| Compound | Space group | System | Functional | Remark | Result |
|---|---|---|---|---|---|
| CaScTaCu2 | I-4m2 | - | WC | doubtful: it relaxed to a cell whose proportions differ from the given one's by over 8% | average DOS within approximately ±0.2 eV of the Fermi level 1.397 states/eV per atom |
| L12 TiAl3 | Pm-3m | +0.5% biaxial strain in the (001) plane | hybrid DFT (HSE06) | - | average DOS within approximately ±0.2 eV of the Fermi level 0.495 states/eV per atom; average band velocity magnitude at EF 5.831 10⁵ m/s; strain energy 0.493 meV atom⁻¹; mean in-plane stress (negative in compression) 1.084 GPa |